At the DFT-PBE level, a two-dimensional (2D) nanosheet of cadmium(II) chloride (CdCl2) shows a conduction band minimum below the vacuum level of 4.15 eV. At the DFT-PBEsol level, a sheet of MoS3 shows a conduction band minimum below the vacuum level of 5.39 eV. At the DFT-PBE level, a two-dimensional (2D) nanosheet of WMoS4 (-0.75% uniaxial strain in its plane, at right angles to a shortest lattice vector) shows a conduction band minimum below the vacuum level of 4.10 eV. According to vdW-DF-cx, a two-dimensional (2D) nanosheet of Ge4SSeTe2 has a conduction band minimum below the vacuum level of 3.66 eV. At the DFT-PBEsol level, a two-dimensional (2D) nanosheet of GST124 (GeSb2Te4) (remark: doubtful) shows a conduction band minimum below the vacuum level of 4.18 eV. According to revPBE, a two-dimensional (2D) nanosheet of HfZrSiGeTe8 (-1% uniaxial strain along a shortest lattice vector) (remark: doubtful) has a conduction band minimum below the vacuum level of 3.89 eV. According to hybrid DFT (HSE06), a two-dimensional (2D) nanosheet of boron nitride (BN) (+1% biaxial strain in its plane) has a conduction band minimum below the vacuum level of 1.01 eV. According to MS2, a two-dimensional (2D) nanosheet of Bi5SbSeTe8 has a conduction band minimum below the vacuum level of 4.48 eV. At the DFT-PBE level, a two-dimensional (2D) nanosheet of In5GaTe4Se2 (+3% biaxial strain in its plane) shows a conduction band minimum below the vacuum level of 4.28 eV. At the DFT-PBEsol level, a two-dimensional (2D) nanosheet of Zr2S3Se (+1.6% biaxial strain in its plane) shows a conduction band minimum below the vacuum level of 5.75 eV. At the DFT-PBEsol level, a two-dimensional (2D) nanosheet of CdBrI (+1.6% biaxial strain in its plane) (remark: doubtful) shows a conduction band minimum below the vacuum level of 4.00 eV. At the DFT-PBEsol level, a sheet of Hf4Se4TeS3 (remark: doubtful) shows a conduction band minimum below the vacuum level of 5.11 eV. According to DFT (r2SCAN), a two-dimensional (2D) nanosheet of gallium(II) selenide (GaSe) has a conduction band minimum below the vacuum level of 3.58 eV. At the HSE06@PBE level, a two-dimensional (2D) nanosheet of germanium phosphide (GeP) shows a conduction band minimum below the vacuum level of 3.65 eV. According to DFT-PBEsol, a two-dimensional (2D) nanosheet of BiGaTe3 (remark: doubtful) has a conduction band minimum below the vacuum level of 4.11 eV. According to DFT (LDA), a sheet of ZrS2 (+4% uniaxial strain along a shortest lattice vector) has a conduction band minimum below the vacuum level of 5.47 eV. According to DFT (LDA), a two-dimensional (2D) nanosheet of MoSSe (remark: doubtful) has a conduction band minimum below the vacuum level of 4.49 eV. At the DFT-PBE level, a two-dimensional (2D) nanosheet of WSeTe (remark: doubtful) shows a conduction band minimum below the vacuum level of 3.93 eV. At the hybrid DFT (HSE06) level, a two-dimensional (2D) nanosheet of Sn2Ge2P2IBr (remark: doubtful) shows a conduction band minimum below the vacuum level of 4.08 eV. According to LAK, a two-dimensional (2D) nanosheet of zirconium molybdate (ZrMo2O8) (+2% biaxial strain in its plane) has a conduction band minimum below the vacuum level of 5.38 eV. According to PBE+D3(BJ), a two-dimensional (2D) nanosheet of Sn3Se5S (+2% biaxial strain in its plane) (remark: doubtful) has a conduction band minimum below the vacuum level of 5.38 eV. At the DFT-PBEsol level, a sheet of AsP shows a conduction band minimum below the vacuum level of 3.97 eV. According to DFT (r2SCAN), a two-dimensional (2D) nanosheet of bismuth(III) telluride (Bi2Te3) has a conduction band minimum below the vacuum level of 4.40 eV. At the DFT (LDA) level, a sheet of WMoSe4 shows a conduction band minimum below the vacuum level of 3.91 eV. At the DFT-PBE level, a sheet of SnPbSeTe (remark: doubtful) shows a conduction band minimum below the vacuum level of 3.59 eV. At the DFT-PBE level, a two-dimensional (2D) nanosheet of cadmium(II) iodide (CdI2) shows a conduction band minimum below the vacuum level of 3.94 eV. According to HSEsol, a sheet of GeSc2Se2Te2 (remark: doubtful) has a conduction band minimum below the vacuum level of 5.74 eV. According to hybrid DFT (HSE06), a two-dimensional (2D) nanosheet of As2SeS2 (-1% biaxial strain in its plane) has a conduction band minimum below the vacuum level of 3.40 eV. According to DFT (r2SCAN), a two-dimensional (2D) nanosheet of AlNbAs2I2 (remark: doubtful) has a conduction band minimum below the vacuum level of 5.28 eV. According to HSE06@PBE, a two-dimensional (2D) nanosheet of GeBiInTe4 (remark: doubtful) has a conduction band minimum below the vacuum level of 4.72 eV. According to DFT-PBE, a sheet of GeS (+1.5% uniaxial strain along a shortest lattice vector, other dimensions held) has a conduction band minimum below the vacuum level of 3.30 eV. At the hybrid DFT (HSE06) level, a two-dimensional (2D) nanosheet of Hf2Sn2S3Se5 (remark: doubtful) shows a conduction band minimum below the vacuum level of 4.93 eV.